With PET-MAD-S 1.6 (machine-learned potential), we obtain for VZnGa2 in I-4m2 an E$_f$ of -0.15 eV per atom.

With PET-OMat-S (machine-learned potential), we obtain for monoclinic CuAg$_5$Sn$_2$ in Pm, monoclinic an E$_f$ of 0.01 eV per atom.